Simulation summary

| Compound | Space group | Theory | Result |
|---|---|---|---|
| Zr6CuAg | I4/mmm | DFT (r2SCAN) | average Zr Bader charge 0.40 e; average Cu Bader charge -1.11 e; average Ag Bader charge -1.30 e |
| monoclinic RbMn3O8 (rubidium manganese oxide) | No. 12 | r2SCAN+U | average Rb Bader charge 0.91 e; average Mn Bader charge 2.03 e; average O Bader charge -0.87 e |
| monoclinic Cs2Ag2ThS4 (cesium silver thorium sulfide) | No. 12 | r2SCAN+rVV10 | average Cs Bader charge 0.79 e; average Ag Bader charge 0.31 e; average Th Bader charge 2.34 e; average S Bader charge -1.13 e |
| tetragonal intermetallic ScBi2 | No. 139 | r2SCAN+rVV10 | average Sc Bader charge 1.47 e; average Bi Bader charge -0.73 e |